Calculated properties

Calculations on andalusite (Al$_2$SiO$_5$) with HSE06 yield a calculated smallest direct gap of 6.83 eV. In experiments on Al2SiO5 (Pnnm), the band gap is 9.2 eV (andalusite, 300 K, normal-incidence specular reflectance).
Calculations on inverse trirutile WV$_2$O$_6$ with r2SCAN+rVV10 yield a ρ of 6.75 g cm⁻³, a formation energy with respect to competing phases of -24 meV atom⁻¹ and a cohesive energy of 6.52 eV per atom. Experimentally, it has a density of 6.64 g/cm³ (trirutile, powder, X-ray density).
With r2SCAN, we obtain for the BeSeO$_4$(100) surface (I-4) a VBM depth below vacuum of 9.19 eV.
Calculations on ScCoTe (F-43m) with HSE06 yield a calculated E$_{gap}$ of 1.29 eV.
Calculations on V$_2$TiO$_4$ (Fd-3m) with the RPA on the spins' coupling (on r2SCAN+U's orbitals) yield a RPA ferromagnetic stabilization energy of -196 meV per magnetic atom.
With HSE06, we obtain for Na5GaF8 (Cmmm) a calculated E$_{gap}$ of 8.02 eV.
Calculations on the (10-11) surface of ZnAlSbTe (R3m) with r2SCAN+rVV10 (remark: may be polar) yield an E$_{surf}$ of 0.80 J m⁻².
Calculations on the (210) surface of Sr2O(CN2) (Pnma) with r2SCAN yield an E$_{surf}$ of 0.62 J m⁻².
Calculations on CuRh$_2$Ba (R3m) with r2SCAN yield an atomic volume of 22.6 A^3/atom.
Calculations on Sc$_2$Se$_2$S (Fddd) with HSE06 yield a calculated smallest direct gap of 1.55 eV.
Calculations on the GaNiLu(201) surface (Pnma) (spin polarization neglected) with r2SCAN yield an E$_{surf}$ of 1.58 J m⁻².
With r2SCAN, we obtain for the (211) surface of L12 ZrIr3 (Pm-3m) a vacuum work function of 4.47 eV.